Calculations on a nanosheet of As2O3 (P2_1, monoclinic) (1 layer) with HSE06+D3 yield a calculated band gap of 5.05 eV. As measured, bulk As2O3 (phase not stated) has a band gap of 4.0 eV.
Calculations on VOF (P4_12_12, tetragonal) with r2SCAN meta-GGA yield a largest spin moment on one atom of 1.645 μB.
With HSE06 hybrid DFT, we obtain for neutral Te on the Se site (site 1 of 4) in Mn3Se4Te2 (P3m1, trigonal) (36-atom cell) (remark: doubtful: the k-mesh, or the interpolation on it, may be too coarse) a net spin moment of the cell of 37.11 μB.
With r2SCAN meta-GGA, we obtain for ZnRh4Zr2Sc(11-20) (R-3m, rhombohedral) (6.7 Å film) a mean distance to the nearest neighbour of 2.665 Å, a distance between the film's outermost nuclei of 4.783 Å and a shortest distance between two atoms of 2.612 Å.
With DFT (PBEsol), we obtain for a neutral Sc monovacancy in In2Sc6N (Fm-3m, cubic) (36-atom cell, from the pure elements) a defect formation energy of 1.90 eV.
Calculations on NiRhNb(010) (Amm2, orthorhombic) (5.4 Å film) with HSE06 hybrid DFT (remark: doubtful: the cell's symmetry or starting geometry may have kept it from a lower structure) yield a work function of 4.43 eV.
Calculations on TiRhCu (I4mm) with HSE06 hybrid DFT yield a density of states within about 0.4 eV of the Fermi level of 0.253 states/eV per atom.
With WC, we obtain for a (0001)-oriented slab of Ru2Mo (about 13 Å thick) a work function of 4.57 eV.
With HISS+SOC, we obtain for CoNb2(101) (I4/mcm, tetragonal) (7.7 Å film) a calculated band gap of 0.00 eV.
With DFT-LDA, we obtain for Pd3Co4(100) (Immm, orthorhombic) (6.5 Å film) a net moment of 1.15 μB per atom.
Calculations on a substitutional Bi impurity at the S site (site 2 of 2) in 4H-ZnS (1 in 16) with HSE06 hybrid DFT (remark: doubtful) yield a calculated widest gap near the Fermi level of 1.332 eV, a net spin moment of the cell of 0.000 μB and a largest spin moment on one atom of 0.000 μB. Measurements on undoped ZnS (4H, P63mc) find a band gap of 3.85 eV.
Calculations on the (110) surface of Pt3Ni7 (Pmm2) (8.4 Å film) with r2SCAN meta-GGA yield a density of states within about 0.2 eV of the Fermi level of 0.960 states/eV per atom, a spin polarisation near the Fermi level of -64.79 % and a largest spin moment on one atom of 1.105 μB.